Simulation summary

non-crystalline InGaZnO4, Ga atom (bonded to 4 O; 3.26 Å from the defect) at an O vacancy holding one H (charge -1; as H on metal; the missing O was bonded to 1 In, 2 Ga and 1 Zn; nearest metals Zn at 1.9 Å, Ga at 1.9 Å, In at 2.5 Å, Ga at 2.9 Å and Ga at 3.1 Å); LAK on r2SCAN geometries (remark: such values missed their lab check; a learned potential made the glass; it may ionize in a larger cell; metals trap two of the electrons, and in HSE06 such forms are almost never as stable as charge +1; includes a lasting rearrangement of the glass; the sign means little, as η is near 1); ⁷¹Ga NMR quadrupolar coupling parameter C_Q -8.2 MHz
amorphous gallium-zinc oxide (1:1 Ga:Zn), Ga atom (bonded to 5 O; to 4 O without the defect; 3.43 Å from the defect) at interstitial H (charge -1; as a hydroxyl; nearest metals Zn at 2.4 Å, Zn at 2.5 Å, Ga at 2.6 Å, Zn at 2.7 Å and Ga at 2.9 Å); LAK on r2SCAN geometries (remark: such values missed their lab check; a learned potential made the glass; metals trap two of the electrons; the sign means little, as η is near 1); ⁷¹Ga NMR quadrupolar coupling parameter C_Q 8.7 MHz
non-crystalline Ga2O3, Ga atom (bonded to 4 O; 3.31 Å from the defect) at an O vacancy holding one H (charge +1; as H on metal; the missing O was bonded to 3 Ga; nearest metals Ga at 1.7 Å, Ga at 2.1 Å, Ga at 2.3 Å, Ga at 3.3 Å and Ga at 3.3 Å); LAK on r2SCAN geometries (remark: such values missed their lab check; a learned potential made the glass); ⁷¹Ga NMR quadrupolar coupling parameter C_Q -16.5 MHz
amorphous Ga-Zn oxide (Ga:Zn = 2:1), Ga atom (bonded to 4 O; to 5 O without the defect; 2.16 Å from the defect) at an O vacancy (charge 0; the missing O was bonded to 3 Ga; nearest metals Ga at 1.4 Å, Ga at 2.2 Å, Ga at 2.8 Å, Zn at 3.3 Å and Ga at 3.3 Å); HSE06 on r2SCAN geometries (remark: such values missed their lab check; a learned potential made the glass); ⁷¹Ga NMR quadrupolar coupling parameter C_Q 9.6 MHz
amorphous indium-gallium oxide (1:5 In:Ga), Ga atom (bonded to 5 O; 3.87 Å from the defect) at an O vacancy holding two H (charge 0; as two H on metals; the missing O was bonded to 1 In and 2 Ga; nearest metals Ga at 2.0 Å, In at 2.0 Å, Ga at 2.4 Å, Ga at 3.0 Å and Ga at 3.2 Å); LAK on r2SCAN geometries (remark: such values missed their lab check; a learned potential made the glass); ⁷¹Ga NMR quadrupolar coupling parameter C_Q 11.8 MHz
amorphous In-Ga oxide (In:Ga = 1:2), Ga atom (bonded to 4 O; 2.38 Å from the defect) at interstitial H (charge +1; as a hydroxyl; nearest metals Ga at 2.4 Å, Ga at 2.5 Å, In at 2.6 Å, Ga at 2.9 Å and In at 3.3 Å); LAK on r2SCAN geometries (remark: such values missed their lab check; a learned potential made the glass; includes a lasting rearrangement of the glass); ⁷¹Ga NMR quadrupolar coupling parameter C_Q 8.9 MHz
amorphous In-Ga-Zn oxide (In:Ga:Zn = 2:3:1), Ga atom (bonded to 5 O; 3.13 Å from the defect) at interstitial H (charge -1; as a hydroxyl; nearest metals Ga at 2.3 Å, Ga at 2.4 Å, In at 2.7 Å, In at 2.8 Å and In at 3.0 Å); HSE06 on r2SCAN geometries (remark: such values missed their lab check; a learned potential made the glass; metals trap two of the electrons, and in HSE06 such forms are almost never as stable as charge +1; includes a lasting rearrangement of the glass); ⁷¹Ga NMR quadrupolar coupling parameter C_Q 10.6 MHz
a-In–Ga–Zn–O with cation ratio In:Ga:Zn = 1:4:1, Ga atom (bonded to 5 O; 2.48 Å from the defect) at interstitial H (charge -1; as a hydroxyl; nearest metals Zn at 2.4 Å, Ga at 2.5 Å, In at 2.6 Å, Zn at 2.7 Å and Zn at 2.7 Å); HSE06 on r2SCAN geometries (remark: such values missed their lab check; a learned potential made the glass; it may ionize in a larger cell; metals trap two of the electrons, and in HSE06 such forms are almost never as stable as charge +1); ⁷¹Ga NMR quadrupolar coupling parameter C_Q -26.5 MHz